Simulation summary

rhombohedral MoIr (R3̄m, rhombohedral) was studied in DFT (LDA), where its density of states within about 0.2 eV of the Fermi energy equals 0.802 states/eV per atom, its average Fermi velocity equals 6.474 10⁵ m/s and its energy difference ΔE with respect to the Pmma phase equals 218.5 meV/atom.
Within DFT (r2SCAN), cubic MgLa₃Ru (Pm3̄m, cubic) (at the lattice parameters of MgLa₃Fe) is found to have a density of states within about 0.2 eV of the Fermi energy of 0.934 states/eV per atom.
4H-silver (P6₃/mmc, hexagonal) (+1.5% shear, axes [11̄00] and [112̄0]) was studied in DFT (PBEsol), where its density of states within about 0.2 eV of the Fermi energy equals 0.271 states/eV per atom, its average Fermi velocity equals 13.69 10⁵ m/s, its E_strained − E_unstrained equals 0.258 meV/atom and its tangential stress equals 0.408 GPa.
Within DFT (PBEsol), trigonal LaTiNi₂Ge₂ (P3̄m1, trigonal) ((0001)-plane biaxial strain: +2%) is found to have a density of states within about 0.2 eV of the Fermi energy of 0.693 states/eV per atom, an E_strained − E_unstrained of 10.67 meV/atom and an average in-plane stress (σxx + σyy)/2 (tensile > 0) of 5.232 GPa.
1T-niobium disulfide was studied in LDA (VWN), where its density of states within about 0.2 eV of the Fermi energy equals 0.617 states/eV per atom and its average Fermi velocity equals 4.372 10⁵ m/s.
A15 V3Si (Pm-3n) (+1% uniaxial strain along [110]) was studied in WC, where its density of states within about 0.2 eV of the Fermi energy equals 1.517 states/eV per atom.
tetragonal CaTl₂Po₄ (I4/mmm, tetragonal) was studied in DFT (r2SCAN), where its density of states within about 0.2 eV of the Fermi energy equals 0.487 states/eV per atom.
Within WC, rhombohedral TiVN₂ (R3̄m, rhombohedral) ((0001)-plane biaxial strain: -2.25%) is found to have a density of states within about 0.2 eV of the Fermi energy of 0.603 states/eV per atom.
orthorhombic MgCrCo₂B₄ (Pmmm, orthorhombic) was studied in DFT (LDA), where its density of states within about 0.2 eV of the Fermi energy equals 0.505 states/eV per atom.
Within r2SCAN+rVV10, tetragonal Pb₂TcO₄ (I4/mmm, tetragonal) is found to have a density of states within about 0.2 eV of the Fermi energy of 0.282 states/eV per atom.
tetragonal YFe₂Ge₂ (I4/mmm, tetragonal) was studied in DFT (r2SCAN), where its density of states within about 0.2 eV of the Fermi energy equals 0.344 states/eV per atom, its spin polarization near EF equals -10.80 % and its maximum spin magnetic moment on a single atom equals 2.793 μB.
Within DFT (r2SCAN), rhombohedral WPtNi₂Al₄ (R3m, rhombohedral) (uniaxial [112̄0] strain of +0.75%) is found to have a density of states within about 0.2 eV of the Fermi energy of 0.521 states/eV per atom, an E_strained − E_unstrained of 0.369 meV/atom and an applied uniaxial stress (σ > 0 for tension) of 1.188 GPa.
Within DFT (r2SCAN), tetragonal Zr₃Al₂ (P4/mbm, tetragonal) (at a pressure of 10 GPa) is found to have a density of states within about 0.2 eV of the Fermi energy of 0.828 states/eV per atom.
Within DFT (r2SCAN), cubic Mn₃Si (trimanganese silicide) (Pm3̄n, cubic) (at a pressure of 8 GPa) is found to have a density of states within about 0.2 eV of the Fermi energy of 0.985 states/eV per atom, a spin polarization near EF of 63.30 % and a maximum spin magnetic moment on a single atom of 1.650 μB. Experimentally, Mn3Si (Heusler type, Fm-3m) at ambient pressure has an ordered moment of 2 μB (for Mn, Mn I site, approximate).
orthorhombic Ta₃Pd (Cmmm, orthorhombic) (at a pressure of 4 GPa) was studied in DFT (LDA), where its density of states within about 0.2 eV of the Fermi energy equals 0.919 states/eV per atom and its average Fermi velocity equals 4.180 10⁵ m/s.
rhombohedral HfTi₄C₅ (R3̄m, rhombohedral) (uniaxial [112̄0] strain of +3%) was studied in v2-sregTM, where its density of states within about 0.2 eV of the Fermi energy equals 0.150 states/eV per atom.
monoclinic PtZn₂Ag₂ (Cm, monoclinic) was studied in HSEsol, where its density of states within about 0.2 eV of the Fermi energy equals 0.197 states/eV per atom.
Nb5Ir4Pd (P4/mmm) (+1% uniaxial strain along [001]) was studied in DFT (r2SCAN), where its density of states within about 0.2 eV of the Fermi energy equals 0.788 states/eV per atom, its E_strained − E_unstrained equals 1.472 meV/atom and its applied uniaxial stress (σ > 0 for tension) equals 3.234 GPa.
rhombohedral PbSiC₃ (R3m, rhombohedral) was studied in rSCAN, where its density of states within about 0.2 eV of the Fermi energy equals 0.251 states/eV per atom.
hexagonal NbAuIn (P6₃/mmc, hexagonal) was studied in HISS, where its density of states within about 0.2 eV of the Fermi energy equals 0.589 states/eV per atom.
Within MVS, rhombohedral Hg₃Cd₂Se₅ (R3̄m, rhombohedral) (remark: doubtful) is found to have a density of states within about 0.2 eV of the Fermi energy of 0.251 states/eV per atom.
tetragonal TiNi₂Zn (P4/mmm, tetragonal) was studied in DFT (r2SCAN), where its density of states within about 0.2 eV of the Fermi energy equals 0.761 states/eV per atom and its average Fermi velocity equals 3.257 10⁵ m/s.
orthorhombic Mg₂PtPd₃ (Cmmm, orthorhombic) ((001)-plane biaxial strain: +2.25%) was studied in DFT (LDA), where its density of states within about 0.2 eV of the Fermi energy equals 0.428 states/eV per atom.
rhombohedral Cr₄WC₄N (R3̄m, rhombohedral) was studied in DFT (LDA), where its density of states within about 0.2 eV of the Fermi energy equals 0.898 states/eV per atom, its spin polarization near EF equals 36.45 % and its maximum spin magnetic moment on a single atom equals 1.780 μB.
Within hybrid DFT (HSE06), MnPd8 (I4/mmm) is found to have a density of states within about 0.2 eV of the Fermi energy of 0.434 states/eV per atom, a spin polarization near EF of -59.34 % and a maximum spin magnetic moment on a single atom of 4.437 μB.
Within mBEEF, palladosilicide (palladium silicide) is found to have a density of states within about 0.2 eV of the Fermi energy of 0.200 states/eV per atom.
Within hybrid DFT (HSE06), NiCo3Ge3Si (R3) (-2.4% biaxial strain in the (10-10) plane) is found to have a density of states within about 0.2 eV of the Fermi energy of 0.272 states/eV per atom, an E_strained − E_unstrained of 15.56 meV/atom and an average in-plane stress (σxx + σyy)/2 (tensile > 0) of -9.278 GPa.
Within PBEsol+SOC, hexagonal CsNbCl₃ (P6₃/mmc, hexagonal) (at the lattice parameters of CsVCl₃) (remark: doubtful: a missing or small moment may come from starting with too little spin, or none) is found to have a density of states within about 0.2 eV of the Fermi energy of 1.463 states/eV per atom.
orthorhombic CoPt₃Ni₂Si₃ (Imm2, orthorhombic) (uniaxial [001] strain of +0.5%) was studied in HISS, where its density of states within about 0.2 eV of the Fermi energy equals 0.361 states/eV per atom.
tetragonal Mn₂Fe₃Pt₂Ni₃ (P4/mmm, tetragonal) was studied in WC (remark: doubtful), where its density of states within about 0.2 eV of the Fermi energy equals 0.755 states/eV per atom, its spin polarization near EF equals -4.74 % and its maximum spin magnetic moment on a single atom equals 3.311 μB.
Ti3V2N4 (C2/m) (at 16 GPa) was studied in DFT (PBEsol), where its density of states within about 0.2 eV of the Fermi energy equals 0.262 states/eV per atom.
Within DFT (r2SCAN), A15 niobium-germanium ((111)-plane biaxial strain: -1.5%) (remark: doubtful: the cells may differ in a second way, such as a distortion that only some of them made, so their differences needn't come from the stated change) is found to have a density of states within about 0.2 eV of the Fermi energy of 1.208 states/eV per atom, an E_strained − E_unstrained of 3.934 meV/atom and an average in-plane stress (σxx + σyy)/2 (tensile > 0) of -3.585 GPa.